First-principles data

We ran r2SCAN+rVV10 on La-doped polar orthorhombic Hf0.5Zr0.5O2 (Pca2₁) with La on 6.25% of cation sites and charge-compensating vacancies on 1.56% of O sites ((111) film, εxx = εyy = -1%, single SQS cell (Hf15Zr15La2O63)) and found that its average AIM (Bader) charge of La is 2.14 e, its average AIM (Bader) charge of Hf is 2.72 e, its average AIM (Bader) charge of Zr is 2.68 e and its average AIM (Bader) charge of O is -1.35 e.

We ran r2SCAN+rVV10 on polar orthorhombic (Pca21) HfO2 with La on 6.25% of the cation sites and compensating vacancies on 1.56% of the O sites ((001) film at +2% biaxial strain, one quasi-random Hf30La2O63 cell) and found that its average AIM (Bader) charge of La is 2.15 e, its average AIM (Bader) charge of Hf is 2.73 e and its average AIM (Bader) charge of O is -1.37 e.

When P42/nmc-phase Hf0.5Zr0.5O2 with 6.25% La and 3.12% Ti cation substitution, compensated by vacancies on 1.56% of the O sites (stress-free, Zr15Hf14La2TiO63 SQS supercell, one configuration) is calculated with r2SCAN+rVV10, the average AIM (Bader) charge of La is 2.15 e, the average AIM (Bader) charge of Hf is 2.73 e, the average AIM (Bader) charge of Zr is 2.69 e, the average AIM (Bader) charge of Ti is 2.30 e and the average AIM (Bader) charge of O is -1.35 e.

We ran r2SCAN+rVV10 on HfO2 in the tetragonal P42/nmc phase with 12.5% lanthanum and 6.25% molybdenum substitution on the cation sublattice (stress-free, Hf26La4Mo2O64 SQS supercell, one configuration) (remark: the tetragonal cell is distorted, and is tetragonal only on average) and found that its average AIM (Bader) charge of La is 2.16 e, its average AIM (Bader) charge of Hf is 2.73 e, its average AIM (Bader) charge of Mo is 2.85 e and its average AIM (Bader) charge of O is -1.33 e.

When La-doped polar orthorhombic HfO2 (Pca2₁) with La on 12.5% of cation sites and charge-compensating vacancies on 3.12% of O sites ((111) film, εxx = εyy = 0%, single SQS cell (Hf28La4O62)) is calculated with r2SCAN+rVV10, the average AIM (Bader) charge of La is 2.15 e, the average AIM (Bader) charge of Hf is 2.72 e and the average AIM (Bader) charge of O is -1.37 e.

We ran r2SCAN+rVV10 on P42/nmc-phase Hf0.5Zr0.5O2 with 6.25% La and 3.12% Si cation substitution, compensated by vacancies on 1.56% of the O sites (stress-free, Zr15Hf14La2SiO63 SQS supercell, one configuration) and found that its average AIM (Bader) charge of La is 2.16 e, its average AIM (Bader) charge of Hf is 2.73 e, its average AIM (Bader) charge of Zr is 2.69 e, its average AIM (Bader) charge of Si is 3.31 e and its average AIM (Bader) charge of O is -1.37 e.

We ran r2SCAN+rVV10 on P42/nmc-phase ZrO2 with 6.25% La and 6.25% Al cation substitution, compensated by vacancies on 3.12% of the O sites (stress-free, Zr28La2Al2O62 SQS supercell, one configuration) (remark: the tetragonal cell is distorted, and is tetragonal only on average) and found that its average AIM (Bader) charge of La is 2.16 e, its average AIM (Bader) charge of Zr is 2.69 e, its average AIM (Bader) charge of Al is 2.58 e and its average AIM (Bader) charge of O is -1.37 e.

When tetragonal (P42/nmc) HfO2 with La on 12.5% of the cation sites, Ti on 6.25% of the cation sites and compensating vacancies on 3.12% of the O sites (stress-free, one quasi-random Hf26La4Ti2O62 cell) is calculated with r2SCAN+rVV10 (remark: the tetragonal cell is distorted, and is tetragonal only on average), the average AIM (Bader) charge of La is 2.15 e, the average AIM (Bader) charge of Hf is 2.72 e, the average AIM (Bader) charge of Ti is 2.32 e and the average AIM (Bader) charge of O is -1.36 e.

When the P21/c monoclinic phase of ZrO2 with La dopants on 6.25% of cation sites and V co-dopants on 6.25% (stress-free, Zr28La2V2O64 SQS supercell, one configuration) is calculated with r2SCAN+rVV10, the average AIM (Bader) charge of La is 2.15 e, the average AIM (Bader) charge of Zr is 2.68 e, the average AIM (Bader) charge of V is 2.35 e and the average AIM (Bader) charge of O is -1.31 e.

We ran r2SCAN+rVV10 on monoclinic (P21/c) HfO2 with La on 3.12% of the cation sites, Sc on 3.12% of the cation sites and compensating vacancies on 1.56% of the O sites (stress-free, one quasi-random Hf30LaScO63 cell) and found that its average AIM (Bader) charge of La is 2.12 e, its average AIM (Bader) charge of Hf is 2.72 e, its average AIM (Bader) charge of Sc is 2.13 e and its average AIM (Bader) charge of O is -1.36 e.

When polar orthorhombic (Pca21) Hf0.5Zr0.5O2 with La on 3.12% of the cation sites, Ga on 3.12% of the cation sites and compensating vacancies on 1.56% of the O sites (stress-free, one quasi-random Hf15Zr15LaGaO63 cell) is calculated with r2SCAN+rVV10, the average AIM (Bader) charge of La is 2.12 e, the average AIM (Bader) charge of Hf is 2.73 e, the average AIM (Bader) charge of Zr is 2.69 e, the average AIM (Bader) charge of Ga is 1.99 e and the average AIM (Bader) charge of O is -1.35 e.

We ran r2SCAN+rVV10 on oxygen-deficient antipolar Pbca ZrO2 with cation fractions of 12.5% La and 6.25% Si compensated by vacancies at 3.12% of the oxygen positions (stress-free, Zr26La4Si2O62 SQS supercell, one configuration) and found that its average AIM (Bader) charge of La is 2.16 e, its average AIM (Bader) charge of Zr is 2.67 e, its average AIM (Bader) charge of Si is 3.30 e and its average AIM (Bader) charge of O is -1.37 e.

We ran r2SCAN+rVV10 on tetragonal (P42/nmc) ZrO2 with La on 3.12% of the cation sites and F on 1.56% of the anion sites (stress-free, one quasi-random Zr31LaO63F cell) and found that its average AIM (Bader) charge of La is 2.15 e, its average AIM (Bader) charge of Zr is 2.70 e, its average AIM (Bader) charge of O is -1.35 e and its average AIM (Bader) charge of F is -0.81 e.

We ran r2SCAN+rVV10 on La-doped tetragonal (P42/nmc) ZrO2 with La on 6.25% of cation sites and compensating vacancies on 1.56% of O sites (stress-free, Zr30La2O63 SQS supercell, one configuration) and found that its average AIM (Bader) charge of La is 2.15 e, its average AIM (Bader) charge of Zr is 2.69 e and its average AIM (Bader) charge of O is -1.35 e.

When polar o-phase ZrO2 (Pca2_1) doped with La on 6.25% of cation sites, with 1.56% of the O sites vacant for charge compensation and a further 1.56% vacant uncompensated (stress-free, Zr30La2O62 SQS supercell, one configuration) is calculated with r2SCAN+rVV10, the average AIM (Bader) charge of La is 2.05 e, the average AIM (Bader) charge of Zr is 2.65 e and the average AIM (Bader) charge of O is -1.35 e.

We ran r2SCAN+rVV10 on La,Ga-codoped m-ZrO2 (P21/c), 6.25% La and 6.25% Ga per cation site, compensating V_O on 3.12% of O sites (stress-free, Zr28La2Ga2O62 SQS supercell, one configuration) and found that its average AIM (Bader) charge of La is 2.15 e, its average AIM (Bader) charge of Zr is 2.68 e, its average AIM (Bader) charge of Ga is 1.99 e and its average AIM (Bader) charge of O is -1.34 e.

When polar orthorhombic (Pca21) HfO2 with La on 6.25% of the cation sites and compensating vacancies on 1.56% of the O sites (stress-free, one quasi-random Hf30La2O63 cell) is calculated with r2SCAN+rVV10, the average AIM (Bader) charge of La is 2.14 e, the average AIM (Bader) charge of Hf is 2.72 e and the average AIM (Bader) charge of O is -1.37 e.

When Hf0.5Zr0.5O2 in the tetragonal P42/nmc phase with 6.25% lanthanum and 6.25% tantalum substitution on the cation sublattice (stress-free, Hf14Zr14La2Ta2O64 SQS supercell, one configuration) is calculated with r2SCAN+rVV10, the average AIM (Bader) charge of La is 2.16 e, the average AIM (Bader) charge of Hf is 2.73 e, the average AIM (Bader) charge of Zr is 2.70 e, the average AIM (Bader) charge of Ta is 3.00 e and the average AIM (Bader) charge of O is -1.35 e.

When La-doped tetragonal (P42/nmc) ZrO2 with La on 12.5% of cation sites and compensating vacancies on 3.12% of O sites (stress-free, Zr28La4O62 SQS supercell, one configuration) is calculated with r2SCAN+rVV10, the average AIM (Bader) charge of La is 2.15 e, the average AIM (Bader) charge of Zr is 2.69 e and the average AIM (Bader) charge of O is -1.35 e.

When La-doped tetragonal (P42/nmc) Hf0.5Zr0.5O2 with La on 12.5% of cation sites and compensating vacancies on 3.12% of O sites (coherent with the (001) plane of the polar phase at -2% biaxial strain, in its own most stable orientation, one SQS supercell (Hf14Zr14La4O62)) is calculated with r2SCAN+rVV10 (remark: the tetragonal cell is distorted, and is tetragonal only on average), the average AIM (Bader) charge of La is 2.14 e, the average AIM (Bader) charge of Hf is 2.72 e, the average AIM (Bader) charge of Zr is 2.68 e and the average AIM (Bader) charge of O is -1.36 e.

When La-doped tetragonal (P42/nmc) ZrO2 with La on 6.25% of cation sites and compensating vacancies on 1.56% of O sites (coherent with the (001) plane of the polar phase at 0% biaxial strain, in its own most stable orientation, one SQS supercell (Zr30La2O63)) is calculated with r2SCAN+rVV10, the average AIM (Bader) charge of La is 2.15 e, the average AIM (Bader) charge of Zr is 2.69 e and the average AIM (Bader) charge of O is -1.35 e.

When La,Ce-codoped m-ZrO2 (P21/c), 12.5% La and 6.25% Ce per cation site, compensating V_O on 3.12% of O sites (stress-free, Zr26La4Ce2O62 SQS supercell, one configuration) is calculated with r2SCAN+rVV10, the average AIM (Bader) charge of La is 2.15 e, the average AIM (Bader) charge of Zr is 2.67 e, the average AIM (Bader) charge of Ce is 2.39 e and the average AIM (Bader) charge of O is -1.34 e.

When La,Gd-codoped m-Hf0.5Zr0.5O2 (P21/c), 3.12% La and 3.12% Gd per cation site, compensating V_O on 1.56% of O sites (stress-free, Hf15Zr15LaGdO63 SQS supercell, one configuration) is calculated with r2SCAN+rVV10, the average AIM (Bader) charge of La is 2.13 e, the average AIM (Bader) charge of Hf is 2.72 e, the average AIM (Bader) charge of Zr is 2.68 e, the average AIM (Bader) charge of Gd is 2.20 e and the average AIM (Bader) charge of O is -1.35 e.

When the P21/c monoclinic phase of ZrO2 with La dopants on 3.12% of cation sites and Nb co-dopants on 3.12% (stress-free, Zr30LaNbO64 SQS supercell, one configuration) is calculated with r2SCAN+rVV10, the average AIM (Bader) charge of La is 2.14 e, the average AIM (Bader) charge of Zr is 2.68 e, the average AIM (Bader) charge of Nb is 2.87 e and the average AIM (Bader) charge of O is -1.34 e.

We ran r2SCAN+rVV10 on the P21/c monoclinic phase of Hf0.5Zr0.5O2 with La dopants on 12.5% of cation sites and Ta co-dopants on 12.5% (stress-free, Hf12Zr12La4Ta4O64 SQS supercell, one configuration) and found that its average AIM (Bader) charge of La is 2.13 e, its average AIM (Bader) charge of Hf is 2.72 e, its average AIM (Bader) charge of Zr is 2.68 e, its average AIM (Bader) charge of Ta is 3.02 e and its average AIM (Bader) charge of O is -1.33 e.

We ran r2SCAN+rVV10 on the P21/c monoclinic phase of ZrO2 with La dopants on 6.25% of cation sites and Ta co-dopants on 6.25% (coherent with the (001) plane of the polar phase at +2% biaxial strain, in its own most stable orientation, one SQS supercell (Zr28La2Ta2O64)) and found that its average AIM (Bader) charge of La is 2.15 e, its average AIM (Bader) charge of Zr is 2.68 e, its average AIM (Bader) charge of Ta is 3.03 e and its average AIM (Bader) charge of O is -1.34 e.

We ran r2SCAN+rVV10 on ZrO2:La (monoclinic P21/c, 12.5 cat.% La, compensating V_O at 3.12% of O sites, dopants sequentially filling adjacent cation planes ⊥ polar-phase c axis) (Zr28La4O62 periodic cell, no epitaxial constraint, relaxed lattice) and found that its average AIM (Bader) charge of La is 2.16 e, its average AIM (Bader) charge of Zr is 2.67 e and its average AIM (Bader) charge of O is -1.35 e.

When La,Ce-codoped m-HfO2 (P21/c), 6.25% La and 3.12% Ce per cation site, compensating V_O on 1.56% of O sites (stress-free, Hf29La2CeO63 SQS supercell, one configuration) is calculated with r2SCAN+rVV10, the average AIM (Bader) charge of La is 2.14 e, the average AIM (Bader) charge of Hf is 2.72 e, the average AIM (Bader) charge of Ce is 2.39 e and the average AIM (Bader) charge of O is -1.36 e.

We ran r2SCAN+rVV10 on HfO2 in the tetragonal P42/nmc phase with 6.25% lanthanum and 6.25% niobium substitution on the cation sublattice (stress-free, Hf28La2Nb2O64 SQS supercell, one configuration) (remark: the tetragonal cell is distorted, and is tetragonal only on average) and found that its average AIM (Bader) charge of La is 2.15 e, its average AIM (Bader) charge of Hf is 2.74 e, its average AIM (Bader) charge of Nb is 2.83 e and its average AIM (Bader) charge of O is -1.35 e.

We ran r2SCAN+rVV10 on HfO2 in the tetragonal P42/nmc phase with 3.12% lanthanum and 3.12% tantalum substitution on the cation sublattice (stress-free, Hf30LaTaO64 SQS supercell, one configuration) (remark: the tetragonal cell is distorted, and is tetragonal only on average) and found that its average AIM (Bader) charge of La is 2.15 e, its average AIM (Bader) charge of Hf is 2.74 e, its average AIM (Bader) charge of Ta is 3.03 e and its average AIM (Bader) charge of O is -1.36 e.

When oxygen-deficient antipolar Pbca ZrO2 with cation fractions of 12.5% La and 6.25% Ti compensated by vacancies at 3.12% of the oxygen positions (stress-free, Zr26La4Ti2O62 SQS supercell, one configuration) is calculated with r2SCAN+rVV10, the average AIM (Bader) charge of La is 2.15 e, the average AIM (Bader) charge of Zr is 2.68 e, the average AIM (Bader) charge of Ti is 2.31 e and the average AIM (Bader) charge of O is -1.34 e.

When antipolar orthorhombic (Pbca) ZrO2 with La on 3.12% of the cation sites, Ga on 3.12% of the cation sites and compensating vacancies on 1.56% of the O sites (stress-free, one quasi-random Zr30LaGaO63 cell) is calculated with r2SCAN+rVV10, the average AIM (Bader) charge of La is 2.13 e, the average AIM (Bader) charge of Zr is 2.68 e, the average AIM (Bader) charge of Ga is 2.01 e and the average AIM (Bader) charge of O is -1.34 e.